Compound & Functional & Thermal trap depth of the first electron [eV] & Structural relaxation energy associated with the first electron [eV] & First-electron optical trap depth [eV] & Correlation energy (U) [eV] \\
\hline
HfO$_{2}$ at Δμ(O) = −2 eV with an atom missing from a fourfold-coordinated site adjacent to titanium & r2SCAN (Freysoldt) & 2.04 & 1.07 & 3.11 & 0.343 \\